At the r2SCAN+rVV10 level, ScBr$_{2}$ (P$\bar{3}$m1) shows a calculated band gap of 0.00 eV.
At the HSE06 level, BaPb$_{2}$F$_{6}$ (I4/mmm) shows a calculated band gap of 5.42 eV.
According to GW (G0W0 from r2SCAN), Sr$_{2}$BiTaO$_{6}$ (P2$_{1}$/c) (start: r²SCAN) has a calculated band gap of 3.88 eV.
According to HSE06, Ba$_{2}$SrNbO$_{5}$(OH) (P1) has a calculated band gap of 5.08 eV.
According to HSE06, MgMnI$_{4}$ (R$\bar{3}$m) has a calculated band gap of 3.43 eV.
According to HSE06, Hg7Sb2OF14 (P1) has a calculated band gap of 2.86 eV.
According to HSE06, Ra$_{2}$LaI$_{2}$Br$_{5}$ (P2$_{1}$/m) has a calculated band gap of 4.57 eV.
According to HSE06, Ba$_{3}$CaBr$_{8}$ (P$\bar{4}$3m) has a calculated band gap of 5.51 eV.
At the HSE06 level, Ruddlesden-Popper barium orthostannate (I4/mmm) shows a calculated band gap of 4.45 eV.
At the r2SCAN+rVV10 level, Ca$_{5}$Hf$_{2}$Ta$_{2}$N$_{8}$ (P$\bar{3}$m1) shows a calculated band gap of 0.00 eV.
According to HSE06, K$_{2}$ZrS$_{3}$ (Cmc2$_{1}$) has a calculated band gap of 2.72 eV.
According to r²SCAN, Y2Zn3P4 (P63/mmc) has a calculated band gap of 0.12 eV.